Computed values

compound  space group  system  functional  cleavage energy [J/m2]
SnGeS2  Pmc2_1, orthorhombic  ultrathin sheet, 4 layers  rev-vdW-DF2  0.62
In3GaSe3S  Pm  sheet, 2 layers  PET-OMat-S+D3(BJ) (machine-learned potential)  0.32
In4Se3S  Cm, monoclinic  ultrathin sheet, 2 layers  PBE+D3(BJ)  0.30
Ga5In3Se8  Cm, monoclinic  ultrathin sheet, 1 layer  PET-OMAD-S+D3(BJ) (machine-learned potential)  0.47
Bi2Pd  I4/mmm  sheet, 2 layers  PBE+D3(BJ)  1.11
SnZrS4  P2/m, monoclinic  ultrathin sheet, 4 layers  MACE-MPA-0+D3(BJ) (machine-learned potential)  0.45
Ga2SeS  P-3m1, trigonal  ultrathin sheet, 3 layers  PBE+D3(BJ)  0.30
GaInSeTe  Cm, monoclinic  ultrathin sheet, 3 layers  DFT (LDA)  0.34